DFT results

r2SCAN predicts that NbSn2 (Fddd) has a formation energy of -0.11 eV/atom.

r2SCAN predicts that tetragonal RuSnSr3O7 (I4mm) has a formation energy of -2.38 eV/atom.